First-principles data

Au3IrNb12 (Pmmm) | r²SCAN | hyperbolic window width: 0.00 eV | interband ε_2 averaged over 800–2500 nm: 70